YPb3 [Pm-3m] (r2SCAN structure) was studied in DFT-r2SCAN, where its mean Fermi velocity v_F equals 10.1 ×10⁵ m/s.
the gas-phase DEA reaction MgH(NH2) + e⁻ → Mg(NH2) + H⁻ was studied in B2GP-PLYP-D3(BJ)//ωB97X-D3(BJ) (remark: not checked against measurements), where its thermochemical threshold E_th(0 K) equals 2.37 eV.